Relaxed structures from a DFT study of interstitial H near the interface of amorphous SiO2 on β-Ga2O3(010)

They can include metastable forms and reference structures, such as a clean host or a free molecule. Learned potentials proposed many of the starting structures, and made any amorphous part.

A periodic cell (Ga64HO176Si40, charge +1), relaxed in HSE06:
281
Lattice="12.2476 0 0 -2.7362 11.2917 0 0 0 24.9266" pbc="T T T"
O 1.179 3.117 0.014
O 9.988 2.766 0.35
O 8.781 5.124 0.386
Ga 0.273 4.561 0.526
O 7.65 10.503 0.488
Ga 6.716 5.102 0.568
Ga 4.091 0.9 0.673
Ga 9.656 6.781 0.699
O 6.121 1.369 0.806
O 5.27 4.141 0.778
O 4.61 7.041 0.77
O 8.354 8.084 0.844
O 4.007 9.633 0.808
O 1.106 6.128 0.86
O 2.181 0.691 1.01
O 0.381 8.768 0.962
Ga 5.584 10.409 1.007
Ga -2.205 11.267 1.048
Ga 2.869 6.468 1.196
O -0.727 4.19 2.087
O -1.532 6.846 2.17
Ga 2.927 9.597 2.236
O -2.267 9.83 2.216
O -0.023 1.238 2.314
O 7.842 3.269 2.339
Ga 4.435 3.856 2.299
O 6.926 5.934 2.279
Ga 0.398 7.493 2.262
Ga 7.092 1.581 2.391
O 3.767 2.147 2.353
Ga 9.742 3.471 2.382
Ga 5.659 7.254 2.395
O 6.329 8.983 2.363
O 1.777 10.984 2.352
O 8.357 0.235 2.508
Ga 1.889 1.775 2.489
O 3.157 5.187 2.477
O 2.412 7.772 2.465
Ga 8.243 9.143 2.552
Ga 0.267 4.35 3.701
O 9.232 4.864 3.733
Ga -1.104 9.968 3.739
Ga 11.22 0.946 3.798
O 10.027 2.328 3.81
O 1.51 3.013 3.821
Ga 7.227 4.6 3.776
O 0.857 6.103 3.803
Ga 9.85 6.611 3.806
O 0.031 8.552 3.818
O 3.952 9.682 3.844
O 2.262 0.43 3.892
Ga 4.306 0.715 3.888
O 6.118 1.354 3.91
O 5.401 4.031 3.875
O 4.718 6.977 3.914
O 8.578 7.933 3.899
O 7.804 10.498 3.887
Ga 2.867 6.364 4.002
Ga 5.765 10.267 3.964
O -0.053 1.133 5.344
O 7.751 3.234 5.324
O -0.698 4.1 5.251
O 7.003 5.741 5.336
O -2.067 9.749 5.324
Ga 7.119 1.492 5.441
Ga 1.78 1.746 5.353
O 3.754 2.023 5.357
Ga 9.719 3.486 5.355
Ga 4.391 3.785 5.415
O 3.148 5.147 5.439
O -1.457 6.772 5.357
Ga 5.768 7.092 5.436
Ga 0.369 7.398 5.385
O 2.344 7.663 5.391
O 6.334 8.88 5.377
Ga 8.339 9.145 5.432
Ga 2.968 9.426 5.369
O 1.739 10.785 5.395
O 8.321 0.11 5.468
O 9.975 2.237 6.799
O 1.536 2.915 6.821
Ga 0.316 4.279 6.782
O 9.221 4.761 6.802
O 2.289 0.39 6.889
Ga 4.262 0.637 6.934
Ga 11.196 0.886 6.866
O 6.073 1.238 6.926
Ga 7.221 4.524 6.862
O 0.899 6.032 6.873
Ga 9.767 6.535 6.879
O 8.566 7.92 6.865
O 0.124 8.517 6.928
O 3.943 9.581 6.922
Ga -1.065 9.904 6.878
Ga 5.792 10.154 6.932
O 7.824 10.43 6.886
O 5.373 3.945 6.962
Ga 2.916 6.29 6.986
O 4.776 6.88 6.958
Ga 1.775 1.714 8.289
O 7.743 3.103 8.306
Ga 9.748 3.347 8.32
O -0.673 3.979 8.289
O 8.287 0.059 8.43
O -0.016 1.004 8.377
O 7.098 5.702 8.375
O -1.491 6.658 8.418
O 2.344 7.603 8.418
O 6.316 8.84 8.402
Ga 8.326 9.107 8.378
O -2.063 9.65 8.403
Ga 7.041 1.396 8.481
O 3.751 2.006 8.459
O 3.146 5.091 8.462
Ga 5.822 7.024 8.501
Ga 0.357 7.259 8.454
Ga 2.945 9.368 8.469
O 1.727 10.751 8.485
Ga 4.444 3.793 8.6
O 9.324 4.58 9.739
O 10.107 2.112 9.819
O 1.427 2.767 9.811
Ga 0.274 4.187 9.834
O 8.513 7.812 9.778
Ga 11.274 0.751 9.938
Ga 7.376 4.373 9.869
O 0.894 5.902 9.913
Ga 9.71 6.4 9.91
Ga 5.787 10.157 9.878
O 7.805 10.379 9.858
O 2.27 0.19 9.976
Ga 4.191 0.706 9.971
O 6.013 1.215 10.003
Ga 2.888 6.293 9.981
O 4.783 6.886 9.988
O -0.062 8.237 10.042
O 3.931 9.613 9.992
Ga -1.084 9.711 9.965
O 5.532 4.124 10.053
O 7.872 3.089 11.204
Ga 1.758 1.635 11.263
Ga 9.736 3.186 11.304
O 3.499 5.056 11.333
Ga 5.317 5.745 11.348
O 2.377 7.554 11.326
Ga 8.128 8.739 11.333
O 3.597 1.874 11.402
O -0.646 3.821 11.419
O 7.249 5.714 11.372
O 9.89 9.586 11.399
O 8.152 0.124 11.493
O 6.321 9.177 11.513
O 0.06 0.818 11.596
Ga 6.988 1.56 11.553
Ga 3.058 9.207 11.601
O 9.856 6.163 11.706
Ga 0.586 7.165 11.668
O 1.606 10.363 11.859
Ga 3.446 3.511 12.187
O 1.641 3.154 12.54
Si 8.416 6.225 12.478
Si -2.26 10.768 12.507
Si 5.562 10.179 12.588
O -0.065 8.488 12.745
Si 0.298 4.125 12.772
O 0.603 5.67 12.755
O 8.129 7.748 12.85
O 9.826 2.313 12.896
O -0.719 11.06 12.887
O 5.917 1.552 12.977
O 4.164 9.55 12.987
Si 0.527 9.935 13.019
O 5.134 6.25 13.108
O 4.611 3.746 13.708
O 9.019 10.432 13.708
O 8.498 5.255 13.755
O 6.427 10.659 13.836
O -0.383 3.469 14.073
Si 5.741 2.535 14.191
Si 10.535 2.562 14.305
Si 4.575 5.386 14.299
O 7.09 3.257 14.602
O 1.022 9.981 14.56
Si 7.782 10.881 14.672
O 3.03 5.561 14.762
O 10.812 1.129 15.026
Si 8.298 4.251 14.992
O 9.605 3.397 15.319
O 5.07 1.794 15.431
O 5.531 5.397 15.566
O 1.314 7.489 15.609
Si 1.242 9.1 15.893
Si 2.383 6.339 16.04
O 7.68 9.944 15.968
O 7.956 5.023 16.358
O 6.983 7.417 16.356
O 2.648 9.551 16.548
Si 6.629 5.885 16.639
O 3.641 7.125 16.706
O 5.188 9.305 16.679
Si 6.748 8.933 16.81
O 3.107 1.456 17.045
Si 4.628 1.977 16.955
O 0.124 9.419 17.021
O 1.736 5.252 17.077
Si 3.817 8.663 17.201
O 4.722 3.53 17.406
O 5.553 1.127 17.973
O 6.128 5.575 18.151
O 0.827 1.822 18.314
O 10.537 1.911 18.329
O 7.076 8.982 18.375
Si 2.354 1.356 18.465
O 7.986 1.83 18.491
O 8.914 10.816 18.519
O -0.473 5.283 18.577
Si 1.139 5.431 18.588
Si -0.014 9.642 18.618
Si 5.318 4.297 18.715
O 3.694 8.578 18.82
Si 11.788 1.089 18.912
O 1.563 6.936 18.957
O -0.433 11.141 18.988
Si 6.52 1.668 19.15
Si 9.287 2.512 19.138
O 9.423 4.117 19.122
O -1.15 8.628 19.123
Si 7.918 9.865 19.388
O 3.129 2.301 19.51
O 1.335 9.415 19.477
O 6.155 3.199 19.564
Si 10.553 5.145 19.618
Si 2.346 8.169 19.622
O 4.155 4.759 19.73
O 1.649 4.425 19.762
O 9.786 6.528 19.86
Si 10.111 8.051 20.229
Si 3.022 3.726 20.275
O 8.751 8.879 20.342
O 6.964 10.763 20.333
O 6.438 0.673 20.408
O 11.702 1.102 20.549
O 9.321 2.069 20.707
O -1.02 4.714 21.056
O 2.63 7.773 21.148
Si 10.205 0.783 21.16
O -1.473 8.126 21.704
Si 5.742 0.342 21.833
O 4.233 0.899 21.83
O 3.216 3.381 21.846
O 3.211 10.067 22.164
Si 11.141 4.157 22.528
Si 2.891 8.534 22.54
O 10.079 0.526 22.703
Si 3.424 1.988 22.74
O -0.338 2.792 22.804
O 1.89 1.429 22.905
O 6.543 1.175 22.963
O 9.585 4.049 22.963
O 4.147 7.702 23.195
Si -1.819 8.535 23.202
O 8.89 9.095 23.407
O 1.617 8.363 23.525
O -0.451 5.14 23.722
Si 0.742 2.068 23.788
H -0.873 6.082 23.779
O -0.778 9.608 23.763
O 6.428 6.255 24.074
O 10.509 7.16 24.081
O 4.036 2.182 24.189
Si 5.332 7.408 24.214
O 7.526 3.146 24.316
O 6.247 8.793 24.276
Ga 10.201 0.958 24.42
Si 7.025 1.571 24.402
Si 9.009 3.758 24.421
O -0.153 0.86 24.483
Si 0.72 9.392 24.461
O 1.527 10.746 24.491
Si 7.81 9.084 24.58
O 8.358 0.675 24.78

A periodic cell (Ga64HO176Si40, charge +1), relaxed in HSE06:
281
Lattice="12.2476 0 0 -2.7362 11.2917 0 0 0 24.9266" pbc="T T T"
O 9.964 2.682 0.324
Ga 0.197 4.639 0.494
O 8.718 4.898 0.491
O 7.899 10.577 0.502
Ga 6.863 5.205 0.617
Ga 4.063 0.893 0.671
O 6.126 1.282 0.8
O 5.398 4.213 0.769
O 4.617 7.077 0.786
O 3.929 9.615 0.805
O 1.126 6.148 0.891
O 8.536 8.193 0.875
O 0.058 8.645 0.867
Ga 0.431 0.049 0.986
O 2.14 0.682 0.993
Ga -1.775 8.043 0.958
Ga 5.521 10.344 1.007
Ga 2.894 6.47 1.185
O -0.752 4.225 2.065
O -2.155 9.76 2.134
Ga 4.497 3.865 2.239
O -0.018 1.221 2.326
O 3.775 2.163 2.294
Ga 9.661 3.596 2.282
O -1.36 6.915 2.307
O 6.311 8.996 2.344
Ga 2.923 9.637 2.272
Ga 7.083 1.573 2.382
O 7.786 3.256 2.414
O 6.924 5.989 2.36
Ga 5.637 7.259 2.423
Ga 0.519 7.426 2.402
O 2.4 7.812 2.419
O 1.7 10.954 2.38
O 8.336 0.21 2.491
Ga 1.894 1.78 2.464
O 3.221 5.213 2.473
Ga 8.216 9.171 2.543
O 10.02 2.41 3.74
Ga 0.24 4.339 3.668
O 9.213 4.902 3.737
Ga 11.175 1.01 3.782
O 1.507 3.021 3.793
Ga 7.205 4.616 3.784
O 0.919 6.077 3.838
Ga 9.838 6.629 3.8
Ga -1.038 9.983 3.755
O 7.822 10.528 3.848
O 2.265 0.456 3.888
Ga 4.301 0.714 3.906
O 6.107 1.33 3.907
O 5.385 4.029 3.872
O 4.697 7.015 3.948
O 8.601 7.985 3.893
O 0.152 8.616 3.87
O 3.948 9.695 3.861
Ga 2.903 6.309 4.04
Ga 5.763 10.286 3.965
O -0.699 4.126 5.236
O -0.069 1.156 5.321
Ga 1.766 1.766 5.336
O 7.74 3.25 5.337
Ga 9.71 3.513 5.313
O -2.04 9.769 5.312
Ga 7.116 1.507 5.432
O 3.75 2.023 5.352
Ga 4.405 3.774 5.419
O 6.991 5.756 5.352
O -1.445 6.806 5.353
Ga 0.386 7.411 5.429
O 2.364 7.652 5.408
O 6.346 8.904 5.364
Ga 8.36 9.169 5.428
Ga 2.962 9.422 5.384
O 1.732 10.782 5.411
O 8.334 0.133 5.462
O 3.159 5.129 5.478
Ga 5.774 7.115 5.455
O 9.976 2.263 6.773
O 1.53 2.929 6.806
Ga 0.311 4.296 6.766
O 9.226 4.781 6.791
O 2.286 0.406 6.887
Ga 4.261 0.645 6.939
Ga 11.194 0.911 6.853
O 6.074 1.244 6.92
Ga 7.225 4.536 6.865
O 0.902 6.046 6.885
Ga 9.779 6.551 6.873
O 8.58 7.942 6.86
O 3.951 9.594 6.926
Ga -1.057 9.92 6.885
Ga 5.8 10.172 6.929
O 7.833 10.448 6.872
O 5.379 3.947 6.97
Ga 2.926 6.301 7.005
O 4.781 6.898 6.974
O 0.136 8.537 6.956
Ga 1.772 1.733 8.276
O 7.748 3.116 8.305
Ga 9.751 3.366 8.302
O -0.668 3.993 8.28
O 8.292 0.073 8.426
O -0.014 1.018 8.364
O 7.103 5.714 8.381
O -1.487 6.673 8.419
O 2.349 7.616 8.43
O 6.324 8.854 8.397
Ga 8.332 9.122 8.379
O -2.058 9.663 8.408
Ga 7.044 1.41 8.474
O 3.749 2.018 8.455
O 3.15 5.102 8.474
Ga 5.831 7.038 8.514
Ga 0.361 7.269 8.475
Ga 2.953 9.381 8.476
O 1.731 10.762 8.488
Ga 4.449 3.805 8.604
O 9.329 4.59 9.732
O 10.116 2.126 9.806
O 1.425 2.774 9.804
Ga 0.275 4.198 9.827
O 8.514 7.825 9.779
O 7.811 10.395 9.85
Ga 11.282 0.765 9.931
Ga 7.381 4.383 9.868
O 0.898 5.911 9.916
Ga 9.711 6.41 9.907
Ga 5.795 10.173 9.877
O 2.276 0.196 9.981
Ga 4.192 0.724 9.964
O 6.016 1.228 9.996
Ga 2.892 6.304 9.992
O 4.789 6.899 9.997
O 3.938 9.625 9.998
Ga -1.081 9.721 9.972
O 5.537 4.132 10.056
O -0.063 8.245 10.059
O 7.88 3.099 11.201
Ga 1.761 1.644 11.258
Ga 9.744 3.192 11.296
O 3.503 5.063 11.336
O 2.378 7.564 11.334
Ga 8.136 8.742 11.342
O 3.599 1.883 11.398
O -0.641 3.831 11.415
O 7.251 5.722 11.371
Ga 5.32 5.752 11.353
O 9.892 9.593 11.404
O 8.157 0.135 11.489
Ga 6.992 1.571 11.546
O 6.334 9.193 11.513
O 0.067 0.823 11.596
Ga 3.061 9.217 11.609
O 9.859 6.171 11.703
Ga 0.587 7.176 11.682
O 1.608 10.361 11.885
Ga 3.45 3.518 12.189
O 1.644 3.16 12.535
Si 8.42 6.227 12.477
Si -2.257 10.774 12.514
Si 5.569 10.193 12.586
Si 0.303 4.132 12.769
O 0.61 5.675 12.758
O -0.068 8.488 12.767
O 9.838 2.314 12.887
O 8.13 7.748 12.856
O -0.718 11.058 12.906
O 5.921 1.563 12.968
O 4.175 9.558 12.988
Si 0.529 9.933 13.044
O 5.127 6.263 13.11
O 4.618 3.756 13.704
O 8.499 5.244 13.744
O 9.016 10.432 13.708
O 6.427 10.678 13.836
O -0.378 3.475 14.069
Si 5.74 2.539 14.187
Si 10.542 2.564 14.298
Si 4.578 5.394 14.302
O 7.089 3.251 14.614
O 1.027 9.972 14.585
Si 7.782 10.888 14.674
O 3.035 5.559 14.778
O 10.824 1.135 15.023
Si 8.302 4.247 14.988
O 9.609 3.394 15.312
O 5.051 1.791 15.412
O 5.545 5.406 15.559
O 1.319 7.479 15.632
Si 1.253 9.09 15.917
O 7.664 9.955 15.971
Si 2.384 6.324 16.062
O 7.971 5.03 16.348
O 6.997 7.423 16.348
Si 6.646 5.891 16.632
O 2.658 9.532 16.579
O 3.642 7.102 16.74
O 5.183 9.284 16.718
Si 6.748 8.932 16.816
Si 4.616 1.984 16.938
O 3.091 1.478 17.04
O 1.733 5.232 17.091
O 0.145 9.419 17.051
Si 3.816 8.637 17.243
O 4.73 3.537 17.382
O 5.535 1.124 17.952
O 6.146 5.574 18.142
O 0.829 1.823 18.329
O 10.53 1.905 18.32
O 7.091 8.975 18.377
Si 2.361 1.369 18.472
O 7.972 1.807 18.476
O 8.918 10.823 18.521
O -0.485 5.236 18.575
Si 1.122 5.409 18.599
Si 0.004 9.647 18.646
Si 5.324 4.3 18.695
Si 11.783 1.095 18.916
O 3.678 8.54 18.862
O 1.525 6.922 18.96
O -0.389 11.156 19.003
Si 6.502 1.658 19.131
Si 9.269 2.498 19.122
O 9.393 4.102 19.097
O -1.162 8.661 19.128
Si 7.913 9.878 19.388
O 3.139 2.321 19.508
O 6.145 3.191 19.546
O 1.327 9.381 19.538
Si 10.503 5.156 19.579
O 4.157 4.781 19.696
O 9.713 6.547 19.674
Si 2.329 8.12 19.662
O 1.649 4.427 19.787
Si 10.066 8.025 20.164
Si 3.041 3.747 20.273
O 8.743 8.896 20.349
O 6.95 10.772 20.322
O 6.402 0.656 20.384
O 11.688 1.112 20.551
O 9.297 2.067 20.691
O -1.127 4.848 21.068
Si 10.189 0.793 21.155
O 2.612 7.659 21.181
O -1.541 7.963 21.654
Si 5.683 0.285 21.784
O 4.196 0.893 21.811
O 3.291 3.419 21.839
O 3.065 9.994 22.061
Si 11.062 4.258 22.536
Si 2.875 8.479 22.544
O 10.068 0.534 22.694
Si 3.434 2.014 22.723
O -0.314 2.939 22.729
O 1.883 1.527 22.866
O 6.505 0.962 22.979
O 9.526 4.033 22.959
Si -1.868 8.519 23.1
O 4.209 7.797 23.217
O 8.861 9.123 23.332
O 1.622 8.295 23.576
O -0.778 9.612 23.588
Si 0.734 2.198 23.727
O -0.597 5.239 23.766
H -1.084 6.164 23.907
O 6.499 6.381 24.125
O 4.054 2.146 24.178
O 7.535 2.944 24.184
O -1.764 7.311 24.179
Si 5.373 7.488 24.265
O -0.14 0.987 24.411
Ga 10.205 0.964 24.409
Si 7.033 1.421 24.378
Si 8.944 3.67 24.408
O 6.289 8.899 24.447
Si 0.647 9.343 24.396
Si 7.903 9.129 24.614
O 1.474 10.652 24.591
O 8.373 0.522 24.759
O 1.175 3.234 24.892

A periodic cell (Ga64HO176Si40, net moment 1 μB), relaxed in HSE06:
281
Lattice="12.2476 0 0 -2.7362 11.2917 0 0 0 24.9266" pbc="T T T"
O 1.076 3.237 0.071
O 9.994 2.731 0.391
O 8.724 5.106 0.39
Ga 0 4.667 0.497
O 7.753 10.474 0.51
Ga 6.76 5.157 0.567
Ga 9.82 6.664 0.623
Ga 4.104 0.928 0.658
O 6.171 1.369 0.772
O 5.379 4.105 0.789
O 4.588 7.026 0.772
O 8.457 8.023 0.824
O 3.998 9.605 0.805
O 1.063 6.136 0.908
O 2.182 0.734 1.006
O 0.403 8.817 0.967
Ga 5.594 10.352 0.993
Ga -2.205 11.284 1.051
Ga 2.832 6.439 1.193
O -0.753 4.13 2.246
O -1.506 6.874 2.193
Ga 0.399 7.498 2.235
Ga 2.92 9.581 2.232
O -2.235 9.84 2.223
O -0.009 1.235 2.347
O 3.789 2.157 2.35
Ga 4.481 3.861 2.283
O 6.914 5.943 2.308
O 6.356 8.959 2.346
O 1.801 10.995 2.334
Ga 7.113 1.563 2.371
O 7.866 3.249 2.377
Ga 9.758 3.43 2.438
Ga 5.637 7.248 2.399
O 8.37 0.205 2.487
Ga 1.892 1.81 2.486
O 3.201 5.185 2.478
O 2.414 7.758 2.481
Ga 8.289 9.096 2.516
Ga -1.075 9.968 3.73
Ga 11.227 0.923 3.816
Ga 0.283 4.335 3.759
Ga 7.237 4.6 3.778
O 9.221 4.852 3.792
Ga 9.861 6.591 3.8
O 0.065 8.553 3.818
O 3.968 9.673 3.836
O 2.289 0.434 3.892
Ga 4.319 0.716 3.873
O 6.136 1.343 3.899
O 9.993 2.269 3.875
O 1.552 3.01 3.864
O 5.417 4.022 3.885
O 0.892 6.083 3.868
O 4.717 6.981 3.933
O 8.593 7.919 3.902
Ga 5.789 10.256 3.947
O 7.822 10.467 3.883
Ga 2.873 6.35 4.005
O -0.691 4.074 5.306
O -2.045 9.742 5.318
O -0.035 1.118 5.362
Ga 7.133 1.48 5.429
Ga 1.797 1.739 5.357
O 3.78 2.011 5.378
O 7.751 3.225 5.366
Ga 9.722 3.472 5.379
Ga 4.407 3.777 5.42
O 7.004 5.733 5.357
O -1.442 6.762 5.357
Ga 5.776 7.086 5.442
Ga 0.386 7.386 5.37
O 2.367 7.656 5.419
O 6.345 8.873 5.385
Ga 8.357 9.138 5.411
Ga 2.988 9.417 5.361
O 1.758 10.777 5.387
O 8.332 0.095 5.461
O 3.169 5.14 5.455
O 9.978 2.222 6.832
O 1.554 2.904 6.84
Ga 0.333 4.27 6.814
O 9.231 4.752 6.833
O 2.305 0.381 6.901
Ga 4.277 0.633 6.917
Ga 11.209 0.881 6.877
O 6.089 1.228 6.924
Ga 7.227 4.514 6.867
O 0.914 6.022 6.905
Ga 9.782 6.527 6.873
O 8.585 7.917 6.86
O 0.136 8.506 6.926
O 3.956 9.579 6.924
Ga -1.05 9.895 6.87
Ga 5.806 10.146 6.92
O 7.839 10.423 6.89
O 5.38 3.938 6.979
Ga 2.926 6.292 6.985
O 4.786 6.88 6.97
Ga 1.787 1.705 8.298
O 7.749 3.098 8.332
Ga 9.757 3.346 8.334
O -0.659 3.97 8.321
O 8.3 0.051 8.428
O -0.005 1 8.394
O 7.105 5.693 8.389
O -1.481 6.652 8.42
Ga 0.366 7.257 8.448
O 2.354 7.604 8.435
O 6.331 8.834 8.407
Ga 8.341 9.102 8.365
O -2.049 9.648 8.402
Ga 7.054 1.388 8.476
O 3.761 2.006 8.474
O 3.153 5.094 8.474
Ga 5.833 7.02 8.504
Ga 2.954 9.369 8.464
O 1.739 10.754 8.483
Ga 4.448 3.794 8.607
O 10.109 2.107 9.839
O 1.443 2.761 9.828
O 9.336 4.575 9.759
O 8.527 7.812 9.774
Ga 11.279 0.749 9.948
Ga 0.292 4.183 9.855
Ga 7.381 4.368 9.873
O 0.901 5.902 9.939
Ga 9.721 6.397 9.909
Ga 5.796 10.148 9.869
O 7.818 10.372 9.869
O 2.281 0.186 9.986
Ga 4.202 0.712 9.96
O 6.026 1.213 10.004
Ga 2.897 6.301 9.981
O 4.793 6.89 9.992
O -0.052 8.235 10.04
O 3.938 9.613 9.992
Ga -1.076 9.709 9.964
O 5.534 4.123 10.069
O 7.875 3.099 11.224
Ga 1.772 1.625 11.275
Ga 9.742 3.195 11.312
O 3.501 5.062 11.343
Ga 5.325 5.742 11.342
O 2.389 7.553 11.339
Ga 8.133 8.745 11.321
O 3.611 1.869 11.414
O -0.634 3.817 11.438
O 7.259 5.722 11.368
O 9.898 9.586 11.406
O 8.164 0.126 11.491
O 6.322 9.172 11.511
O 0.065 0.817 11.61
Ga 6.999 1.561 11.551
Ga 3.067 9.208 11.599
O 9.866 6.17 11.709
Ga 0.596 7.154 11.664
O 1.614 10.36 11.861
Ga 3.456 3.512 12.183
Si 8.422 6.233 12.473
Si -2.256 10.766 12.515
O 1.654 3.15 12.555
Si 5.57 10.181 12.582
O -0.06 8.481 12.739
Si 0.311 4.123 12.787
O 0.613 5.668 12.773
O 8.137 7.757 12.844
O 9.828 2.327 12.909
O -0.712 11.058 12.887
O 5.941 1.557 12.985
O 4.171 9.558 12.987
Si 0.531 9.929 13.011
O 5.15 6.262 13.1
O 4.629 3.757 13.704
O 8.493 5.256 13.747
O 9.034 10.439 13.729
O 6.441 10.661 13.827
O -0.372 3.469 14.089
Si 5.747 2.54 14.195
Si 10.537 2.574 14.316
Si 4.588 5.399 14.288
O 7.087 3.263 14.637
O 1.018 9.979 14.553
O 3.041 5.57 14.744
Si 7.784 10.889 14.677
O 10.807 1.138 15.033
Si 8.298 4.267 14.996
O 9.608 3.416 15.326
O 5.05 1.79 15.416
O 5.539 5.434 15.559
O 1.308 7.484 15.589
Si 1.222 9.092 15.882
Si 2.381 6.338 16.021
O 7.66 9.964 15.981
O 7.962 5.063 16.349
O 6.985 7.448 16.407
Si 6.63 5.91 16.645
O 5.149 9.31 16.645
O 2.617 9.552 16.55
O 3.628 7.129 16.7
Si 6.711 8.97 16.825
Si 4.59 1.981 16.935
O 3.062 1.478 17.014
O 1.739 5.243 17.047
O 0.092 9.402 16.997
Si 3.79 8.667 17.198
O 4.706 3.536 17.374
O 5.486 1.118 17.966
O 6.115 5.573 18.145
O 0.788 1.808 18.279
O 10.487 1.853 18.263
Si 2.319 1.355 18.44
O 7.927 1.799 18.416
O 6.969 9.073 18.396
O -0.496 5.281 18.472
Si 1.114 5.42 18.549
Si -0.058 9.624 18.595
O 8.909 10.797 18.571
Si 5.295 4.294 18.693
O 3.658 8.582 18.815
Si 11.75 1.087 18.898
O 9.366 4.101 18.925
O 1.544 6.919 18.937
O -0.45 11.135 18.949
Si 9.234 2.496 19.041
Si 6.479 1.658 19.124
O -1.22 8.621 19.062
Si 7.883 9.864 19.427
O 3.089 2.298 19.489
O 6.134 3.195 19.534
Si 10.515 5.08 19.495
O 1.278 9.382 19.469
Si 2.312 8.154 19.619
O 1.616 4.416 19.725
O 4.123 4.754 19.695
O 9.812 6.475 19.858
Si 10.082 8.018 20.197
Si 2.99 3.725 20.256
O 8.68 8.779 20.295
O 6.401 0.677 20.389
O 6.98 10.77 20.408
O 11.662 1.178 20.526
O 9.249 2.086 20.617
O 11.147 4.453 20.845
O 2.612 7.759 21.143
Si 10.175 0.859 21.154
O -1.478 8.199 21.646
Si 5.716 0.352 21.825
O 4.218 0.939 21.838
O 3.209 3.403 21.824
O 3.161 10.067 22.112
Si -0.993 4.22 22.407
Si 2.873 8.541 22.53
O 10.046 0.688 22.702
Si 3.42 2.033 22.758
O -0.317 2.828 22.794
O 6.557 1.129 22.955
O 1.893 1.504 22.978
O 9.751 4.212 23.036
O -0.069 5.337 23.163
O 4.159 7.764 23.191
Si -1.825 8.548 23.169
H -0.539 6.18 23.354
O 8.874 9.094 23.368
O 1.605 8.383 23.519
O -0.789 9.625 23.748
Si 0.731 2.165 23.842
O -1.707 7.16 23.983
O 6.406 6.285 24.062
O 4.063 2.233 24.193
O 7.652 3.077 24.207
Si 5.319 7.439 24.234
Ga 10.229 0.957 24.448
Si 7.097 1.54 24.372
Si 9.095 3.767 24.419
O 6.27 8.807 24.359
Si 0.708 9.422 24.45
O -0.139 0.904 24.496
O 1.511 10.781 24.462
Si 7.869 9.044 24.609
O 8.393 0.592 24.765
